First-principles data

(10-12)-oriented hexagonal ZrHf3N4 surface (P6_3/mmc, #194) by r2SCAN → vacuum work function 2.72 eV